{"compound": "chlorine on the Al sublattice at the Σ3 (112)[1-10] symmetric tilt grain boundary in RuAl with the CsCl structure", "system": "solute concentration per unit boundary area: 1.15 nm⁻²", "method": "LAK + Landauer transport", "remark": "the same calculation in r2SCAN missed its lab check on pure metals' clean boundaries; may not be converged", "solute-induced increase in specific grain boundary resistance [fΩ m²]": 0.123, "area-normalized resistance [fΩ m²]": 0.820, "mean electron reflectance [%]": 52.8, "areal Landauer conductance [×10¹⁵ S/m²]": 0.6439}
{"compound": "Al at the Σ3 (111)[1-10] symmetric tilt grain boundary (coherent twin) in fcc Ir", "system": "substituting for Ir, 5.21 solute atoms per nm²", "method": "LAK + Landauer transport", "remark": "the same calculation in r2SCAN missed its lab check on pure metals' clean boundaries; may not be converged", "solute-induced increase in specific grain boundary resistance [fΩ m²]": 0.596, "area-normalized resistance [fΩ m²]": 0.696, "mean electron reflectance [%]": 56.4, "areal Landauer conductance [×10¹⁵ S/m²]": 0.8109}
{"compound": "fluorite CoSi2 Σ11 (113)[1-10] STGB containing S substituted for Co", "system": "number of solute atoms per unit GB area = 2.13 nm⁻²", "method": "r2SCAN + Landauer transport", "remark": "this method missed its lab check on pure metals' clean boundaries; may not be converged", "solute-induced increase in specific grain boundary resistance [fΩ m²]": 0.66, "area-normalized resistance [fΩ m²]": 2.64, "mean electron reflectance [%]": 67.9, "areal Landauer conductance [×10¹⁵ S/m²]": 0.2572}
{"compound": "C at the asymmetric 86° grain boundary (8 -9 1 5)/(4 -3 -1 -15) in hcp Ru", "system": "lowest arrangement found, 7.72 solute atoms per nm²", "method": "PBEsol + Landauer transport", "remark": "the same calculation in r2SCAN missed its lab check on pure metals' clean boundaries; the solute changed the boundary's structure; a lower structure may exist", "solute-induced increase in specific grain boundary resistance [fΩ m²]": 0.042, "area-normalized resistance [fΩ m²]": 0.858, "mean reflection coefficient for electrons arriving from the (8 -9 1 5) grain [%]": 55.5, "mean reflection coefficient for electrons arriving from the (4 -3 -1 -15) grain [%]": 61.2, "areal Landauer conductance [×10¹⁵ S/m²]": 0.6799}
{"compound": "fluorine-containing Σ75 asymmetric boundary (3 -4 0)/(2 -11 10) (52.2° misorientation) in NiAl (CsCl type)", "system": "lowest-energy configuration found, 3.25 solute atoms/nm²", "method": "LAK + Landauer transport", "remark": "the same calculation in r2SCAN missed its lab check on pure metals' clean boundaries; the solute changed the boundary's structure; a lower structure may exist; may not be converged", "solute-induced increase in specific grain boundary resistance [fΩ m²]": 0.235, "area-normalized resistance [fΩ m²]": 1.01, "mean reflection coefficient for electrons arriving from the (3 -4 0) grain [%]": 50.8, "mean reflection coefficient for electrons arriving from the (2 -11 10) grain [%]": 51.3, "areal Landauer conductance [×10¹⁵ S/m²]": 0.5039}
{"compound": "S at the asymmetric 52.2° grain boundary (3 -4 0)/(2 -11 10) (Σ75) in fcc Cu", "system": "lowest-energy configuration found, 4.17 solute atoms/nm²", "method": "r2SCAN + Landauer transport", "remark": "this method missed its lab check on pure metals' clean boundaries; the solute changed the boundary's structure; a lower structure may exist", "solute-induced increase in specific grain boundary resistance [fΩ m²]": 0.456, "area-normalized resistance [fΩ m²]": 0.652, "mean electron reflectance [%]": 43.2, "areal Landauer conductance [×10¹⁵ S/m²]": 0.6633}
{"compound": "N solute at the Σ5(001) twist GB in bcc Mo", "system": "interstitial site, solute coverage 2.01 atoms/nm²", "method": "PBEsol + Landauer transport", "remark": "the same calculation in r2SCAN missed its lab check on pure metals' clean boundaries; may not be converged", "solute-induced increase in specific grain boundary resistance [fΩ m²]": 0.18, "area-normalized resistance [fΩ m²]": 1.26, "mean electron reflectance [%]": 61.5, "areal Landauer conductance [×10¹⁵ S/m²]": 0.4900}
{"compound": "Co at the symmetric Σ9 (114)[1-10] tilt GB in W (bcc)", "system": "occupying W lattice sites, 2.35 solutes per nm²", "method": "r2SCAN + Landauer transport", "remark": "this method missed its lab check on pure metals' clean boundaries; the functionals differ widely on the added resistance; what a magnetic solute adds depends strongly on the functional; the functionals differ on the solute's moment; may not be converged", "solute-induced increase in specific grain boundary resistance [fΩ m²]": 0.010, "area-normalized resistance [fΩ m²]": 1.33, "mean electron reflectance [%]": 53.7, "areal Landauer conductance [×10¹⁵ S/m²]": 0.4033}
{"compound": "Cu at the Σ5 (001) twist grain boundary in fcc Rh", "system": "substituting for Rh, 2.77 solute atoms per nm²", "method": "LAK + Landauer transport", "remark": "the same calculation in r2SCAN missed its lab check on pure metals' clean boundaries; may not be converged", "solute-induced increase in specific grain boundary resistance [fΩ m²]": 0.056, "area-normalized resistance [fΩ m²]": 0.431, "mean electron reflectance [%]": 50.8, "areal Landauer conductance [×10¹⁵ S/m²]": 1.179}
{"compound": "Si substituting for Sc at the Σ3 (112)[1-10] symmetric tilt grain boundary in L12 Al3Sc", "system": "number of solute atoms per unit GB area = 0.61 nm⁻²", "method": "LAK + Landauer transport", "remark": "the same calculation in r2SCAN missed its lab check on pure metals' clean boundaries; may not be converged", "solute-induced increase in specific grain boundary resistance [fΩ m²]": 0.040, "area-normalized resistance [fΩ m²]": 1.81, "mean electron reflectance [%]": 50.5, "areal Landauer conductance [×10¹⁵ S/m²]": 0.2782}